Computed values

Q: What does ωB97M-V//ωB97X-D3(BJ) give for the gas-phase ion-pair formation e⁻ + (SiMe2O)3 → C6H17O3Si3⁺ (SMILES [CH2][Si]1(C)O[Si](C)(C)O[Si](C)(C)O1) (rearranged) + H⁻ + e⁻ (parent molecule: hexamethylcyclotrisiloxane) (remark: not checked against measurements)?
A: The thermodynamic threshold energy at 0 K is 9.62 eV.

Q: What does r²SCAN-D4//ωB97X-D3(BJ) give for the appearance of Be⁺ from gas-phase BeI under electron impact (co-products: I + 2 e⁻) (remark: not checked against measurements)?
A: The thermodynamic threshold energy at 0 K is 11.52 eV.

Q: What does ωB97M-V//ωB97X-D3(BJ) give for the gas-phase dissociative electron attachment e⁻ + BMe(OtBu) → BMe + OtBu⁻ (remark: not checked against measurements)?
A: The thermodynamic threshold energy at 0 K is 2.84 eV.

Q: What does PBE0-D3(BJ)//ωB97X-D3(BJ) give for the gas-phase dissociative electron attachment e⁻ + Ga(NEt2)2 → Ga(NEt2) + NEt2⁻ (remark: not checked against measurements)?
A: The thermodynamic threshold energy at 0 K is 0.40 eV.

Task: estimate the r²SCAN-D4//ωB97X-D3(BJ) result for the gas-phase dissociative ionization e⁻ + MoMe(CO) → MoMe⁺ + CO + 2 e⁻ (remark: not checked against measurements).
Answer: thermodynamic threshold energy at 0 K 8.66 eV

Q: What does B2GP-PLYP-D3(BJ)//ωB97X-D3(BJ) give for the gas-phase dissociative ionization e⁻ + GeCl3(OMe) → GeCl2(OMe) + Cl⁺ + 2 e⁻ (remark: not checked against measurements)?
A: The thermodynamic threshold energy at 0 K is 16.75 eV.

Q: What does ωB97M-V//ωB97X-D3(BJ) give for the gas-phase dissociative electron attachment e⁻ + CoHF2 → CoF2 + H⁻ (remark: not checked against measurements)?
A: The thermodynamic threshold energy at 0 K is 0.43 eV.

Task: estimate the r²SCAN-D4//ωB97X-D3(BJ) result for the gas-phase dissociative electron attachment e⁻ + MoMeCl2 → MoCl2 + CH3⁻ (remark: not checked against measurements).
Answer: thermodynamic threshold energy at 0 K 2.51 eV